DFT results

Calculations on 193Ir Mössbauer spectroscopy of tetragonal MgIrAl5 (No. 123) with r²SCAN yield a δIS (Ir, rel. to Ir metal) of 0.90 mm/s.

With r²SCAN, we obtain for hexagonal YRh2Ir3 (No. 191) an optical absorption per unit volume of a small spherical particle in water between 400 and 700 nm of 13 μm²/μm³ and an optical absorption per unit volume of a small spherical particle in water between 700 and 1350 nm of 2.9 μm²/μm³.